Calculated properties

1. clean amorphous Al$_{2}$O$_{3}$, C atom (in C2H5; bonded to 2 H and C, and to Al of the surface) of reacted ZnEt2 (split into C2H5Zn (on O) and C2H5 (on Al)), coverage 0.90 per nm²: r2SCAN on r2SCAN+rVV10 geometries (remark: one small patch, and a learned potential made the glass; other products may be lower) ground-state Bader charge of C -0.57 e, Bader charge on core-ionised C, counting the hole's positive charge -1.32 e, Bader electron gain ΔN of the adsorbate in response to core ionization (overestimates the transferred charge) 0.18